Mo (Im-3m, #229), cleavage on the (210) plane, cleaved between atomic layers spaced 0.70 Å apart; r²SCAN (remark: r2SCAN probably overstates the clean faces' magnetism); rigid separation energy (at a rigid opening of 1.4 Å) 4.556 J/m²; rigid separation energy (at a rigid opening of 1.9 Å) 5.634 J/m²; rigid separation energy (at a rigid opening of 2.6 Å) 6.517 J/m²; rigid separation energy (at a rigid opening of 3.6 Å) 7.041 J/m²; rigid separation energy (rigidly separated, far apart) 7.257 J/m²